Simulation summary

formula, symmetry, method, remark, result
AuTi3N, Pm-3m, PBEsol, the magnetic order is undecided, maximum local magnetic moment 0.10 μ_B; net magnetization 0.08 T; spin polarization ratio at the Fermi energy (absolute value) 34 %; energy advantage of parallel spin alignment over the best alternative arrangement 1 meV per magnetic atom
defect chalcopyrite Ga2MnS4, -, Boltzmann equation in the hybrid HSE06, -, "coherence fraction κC/κL at 300 K (HSE06, BTE) 1.00 %; mode-averaged phonon linewidth normalized by frequency at 300 K with the HSE06 hybrid functional 1.0 %"
Al4Zn7Ag, P-3m1, r2SCAN, -, volume 15.2 Å³/atom
CsRuC3N3, I-43m, r2SCAN+rVV10, -, theoretical density 3.70 g/cm³; energy relative to the most stable decomposition products -47 meV atom⁻¹; cohesive energy Ec 5.90 eV per atom
ZnNi4Nb, F-43m, r2SCAN, -, incompressibility 212 GPa
HgSiO3, I-4, r2SCAN0, -, net spin moment 0.00 μB/atom
Ru3Ti3AsP2 (1 0 1) surface, Pnma, r2SCAN+rVV10, -, work function Φ 4.18 eV
WPb3N4 (3 2 1) surface, I-43m, r2SCAN, -, E_surf 0.31 J/m²
ordered Sn0.75Ge0.25S, R3, "r2SCANh, of the electrons alone, at long wavelengths", -, n_max − n_min 0.058; refractive index (RI) 2.851
LiNiGa2, P4/mmm, "r2SCAN+rVV10, from the optical spectrum", -, intraband plasma frequency 6.30 eV
tetragonal BaC2, I4/mmm, rev-vdW-DF2, -, volume 22.6 Å³/atom
W2HgSmO8, P-1, r2SCAN+rVV10, -, formation energy per atom -2.46 eV per atom